C at the Σ5 symmetric tilt GB in bcc W with boundary plane (310) and tilt axis [001], interstitial solute, areal density 6.3 nm⁻² / PBEsol + SOC + Landauer transport (remark: the same calculation in r2SCAN missed its lab check on pure metals' clean boundaries; the solute changed the boundary's structure; may not be converged) / solute contribution to the specific grain boundary resistance 1.21 fΩ m² / resistance-area product 2.45 fΩ m² / R̄ 66.4 % / G/A (Landauer) 0.2707 ×10¹⁵ S/m²